1. otherwise H-passivated Si(001)-2×1 surface, reaction SiH3CH3(g) → SiH2CH3* + H* (dissociative adsorption) at the two atoms of one dimer (bare Ge and bare Ge), in-plane supercell area 2.36 nm²: transition-state theory on ωB97M-V//r²SCAN+rVV10 (remark: r2SCAN+rVV10 missed its lab check on barriers) log10(k/s⁻¹) from the adsorbed state at 800 °C 9.0, log10(k/s⁻¹) from the adsorbed state at 1000 °C 9.5
2. Ca-doped wurtzite ZnO with Ca on 25% of cation sites, (0001) film, +1% epitaxial strain, one Zn36Ca12O48 SQS supercell: DFT (r2SCAN) (remark: the same calculation in r2SCAN+rVV10 missed its lab check) electronic dielectric constant in the basal plane 3.92, εzz^∞ (z ∥ c) 3.91
3. gaseous MoO(NEt2)4: PBE0-D3(BJ) d(Mo-O), centre to ligand 1.688 Å, r_min(Mo–N), centre to ligand 1.956 Å, longest Mo–N coordination distance at the Mo center 2.033 Å, q_IAO of the central Mo 1.56 e, net Bader charge on the Mo center 2.48 e
4. the product complex of the gas-phase ligand exchange AlH(CH3)2 + SiH2Cl2 → AlH2(CH3) + SiHCl2CH3, singlet: ωB97X-D3(BJ) d(Si–C) for the bond formed by the reaction 1.84 Å, Si-C MBO (bond formed on reaction) 1.17
5. gas-phase DEA reaction CF3CH2CHF2 + e⁻ → CHF2CH2CF2 + F⁻, parent molecule: 1,1,1,3,3-pentafluoropropane: B2GP-PLYP-D3(BJ)//ωB97X-D3(BJ) (remark: not checked against measurements) reaction threshold energy from thermochemistry at 0 K 1.92 eV
6. monoclinic gallium sesquioxide, missing Ga atom, charge -2, spin 1/2, on the Ga site with 4 O at a mean 1.84 Å, about Cs symmetry, nucleus: Ga with 6 O at 1.91 to 2.11 Å, 1.98 Å from the atom with the most spin, mean of 2 alike: r²SCAN on HSE06 geometries (remark: the state is in doubt; the isotropic part lacks core polarization; in a test radical the isotropic part was over 25% off the all-electron value) ⁶⁹Ga isotropic hyperfine coupling -88.7 MHz, ⁶⁹Ga anisotropic hyperfine parameter b (A∥ = a + 2b) -0.81 MHz
7. pristine TiN(100), reaction [C6H5N]H* + Mo(NMe2)4 → [C6H5N]Mo(NMe2)3* + HNMe2 (Mo(NMe2)4 = tetrakis(dimethylamido)molybdenum) at a full inhibitor layer of aniline (bound by aniline → C6H6N* + ½ H2; 4.5 per nm²), less one molecule per cell,, 1.78 nm² supercell, gas pressure 10 Pa: transition-state theory on optB88-vdW//r²SCAN+rVV10 (remark: not checked against measurements; with estimated vibrations) log10 of the forward rate constant from the adsorbed state (s⁻¹) at 250 °C -13.1
8. a-SiO2 (4.1 OH/nm²), reaction [C4H10O2Si]H* + HfCp(NMe2)3 → [C4H10O2Si]Hf(C5H5)(NMe2)2* + HNMe2 (HfCp(NMe2)3 = (cyclopentadienyl)tris(dimethylamido)hafnium) at a full inhibitor layer of butyltrihydroxysilane (bound by Si(nBu)(OH)3 + H* → SiC4H11O2* + H2O; 2.8 per nm²), less one molecule per cell,, 1.45 nm² supercell, gas pressure 10 Pa: transition-state theory on rev-vdW-DF2//r²SCAN+rVV10 (remark: not checked against measurements; one patch of a glass that a learned potential made; the slab has a lower form; with estimated vibrations) log10 of the reverse rate constant in s⁻¹ at 250 °C 7.6, decadic logarithm of the reaction probability per incident molecule at 250 °C 0.0
9. gas-phase dissociative ionization e⁻ + SiMe(NCO) → SiMe⁺ + NCO + 2 e⁻: PBE0-D3(BJ)//ωB97X-D3(BJ) (remark: not checked against measurements) reaction threshold energy from thermochemistry at 0 K 11.85 eV
10. wurtzite AlN with In on 4.17% of the cation sites and Gd on 4.17% of the cation sites, stress-free, one quasi-random Al44In2Gd2N48 cell, single domain: DFT (LDA) (remark: not checked against measurements) piezoelectric modulus e33 1.65 C m⁻², piezoelectric modulus e31 -0.67 C m⁻², piezoelectric modulus e15 -0.39 C m⁻², e31,f -1.23 C m⁻²
11. NiSi in Pnma, (001) surface, outer planes as cut: Ni/Ni/Si/Si at depths of 0.0/0.7/1.3/2.2 Å, axes: 5.2 × 3.4 × 5.6 Å: r²SCAN+rVV10//rev-vdW-DF2 (remark: not checked against measurements) surface formation energy (at mid-range chemical potentials) 3.2 J m-2
12. polar orthorhombic (Pca21) ZrO2 with Ti on 6.25% of the cation sites, clamped to the polar phase's (001) plane at +1% biaxial strain, in its own lowest orientation, one quasi-random Zr30Ti2O64 cell: HSE06 on r²SCAN+rVV10 geometries (remark: not checked against measurements) relative energy with respect to the ferroelectric Pca2_1 film -4.4 meV per formula unit